Computed values

We ran HSE06 hybrid DFT on an O vacancy (charge +1; the missing O was bonded to 2 Ga and 1 Zn; nearest metals Ga at 1.7 Å, Zn at 2.3 Å, Ga at 3.1 Å, Ga at 3.3 Å and Ga at 3.4 Å) in a-Ga-Zn-O (cation ratio Ga:Zn = 2:1) (remark: not checked against measurements; a learned potential made the glass; it may ionize in a larger cell) and found that its relative energy referenced to the average of the two adjacent charge states (if positive, not stable at any Fermi level) is 1.01 eV.
When an O vacancy holding one H (charge 0; as H on metal; the missing O was bonded to 2 In, 1 Ga and 1 Zn; nearest metals In at 2.0 Å, Zn at 2.2 Å, Ga at 2.4 Å, In at 2.9 Å and Ga at 3.5 Å) in non-crystalline In–Ga–Zn oxide with [In]:[Ga]:[Zn] = 2:3:1 is calculated with HSE06 hybrid DFT (remark: not checked against measurements; a learned potential made the glass; it may ionize in a larger cell), the relative energy referenced to the average of the two adjacent charge states (if positive, not stable at any Fermi level) is 0.98 eV.
We ran HSE06 hybrid DFT on interstitial H (charge 0; as a hydroxyl; nearest metals Ga at 2.1 Å, Ga at 2.5 Å, Ga at 2.6 Å, Ga at 3.0 Å and Ga at 3.0 Å) in glassy Ga2O3 (remark: not checked against measurements; a learned potential made the glass; it may ionize in a larger cell) and found that its energy relative to the average of the two neighboring charge states, positive if this configuration is never stable, with only the hydride counted at -1 is 1.23 eV.
When an O vacancy with two H 3.0 Å away (charge +1; as H2; the missing O was bonded to 1 Ga and 2 Zn; the metals nearest to the vacant site are Ga at 1.8 Å, Zn at 2.6 Å, Zn at 2.8 Å, In at 3.1 Å and Ga at 3.7 Å) in a-InGaZnO4 at a low density of 4.75 g/cm³ is calculated with HSE06 hybrid DFT (remark: not checked against measurements; a learned potential made the glass; the structure isn't a minimum in HSE06), the relative energy referenced to the average of the two adjacent charge states (if positive, not stable at any Fermi level) is 0.99 eV.
We ran HSE06 hybrid DFT on interstitial H (charge 0; as unbonded H; nearest metals Zn at 2.4 Å, Ga at 2.6 Å, Ga at 2.7 Å, Ga at 2.7 Å and Ga at 2.8 Å) in amorphous Ga-Zn oxide (Ga:Zn = 5:1) (remark: not checked against measurements; a learned potential made the glass) and found that its energy relative to the average of the two neighboring charge states, positive if this configuration is never stable, with only the hydride counted at -1 is 2.15 eV.
We ran HSE06 hybrid DFT on an O vacancy (charge +1; the missing O was bonded to 1 In, 2 Ga and 1 Zn; nearest metals In at 1.8 Å, Ga at 2.1 Å, Zn at 2.1 Å, Ga at 2.2 Å and In at 3.8 Å) in non-crystalline In–Ga–Zn oxide with [In]:[Ga]:[Zn] = 3:1:2 (remark: not checked against measurements; a learned potential made the glass; it may ionize in a larger cell) and found that its relative energy referenced to the average of the two adjacent charge states (if positive, not stable at any Fermi level) is 0.76 eV.
We ran HSE06 hybrid DFT on interstitial H (charge 0; as H on metal; nearest metals Zn at 1.8 Å, Zn at 2.3 Å, Zn at 2.4 Å, Ga at 2.7 Å and Ga at 2.8 Å) in a-Ga-Zn-O (cation ratio Ga:Zn = 1:2) (remark: not checked against measurements; a learned potential made the glass; the structure isn't a minimum in HSE06) and found that its energy relative to the average of the two neighboring charge states, positive if this configuration is never stable, with only the hydride counted at -1 is 1.91 eV.
When an O vacancy holding one H (charge 0; as H on metal; the missing O was bonded to 1 In and 2 Ga; nearest metals Ga at 1.8 Å, Ga at 2.2 Å, In at 2.2 Å, Ga at 2.9 Å and Ga at 3.3 Å) in a-In-Ga-O (cation ratio In:Ga = 1:5) is calculated with HSE06 hybrid DFT (remark: not checked against measurements; a learned potential made the glass; it may ionize in a larger cell), the relative energy referenced to the average of the two adjacent charge states (if positive, not stable at any Fermi level) is 1.86 eV.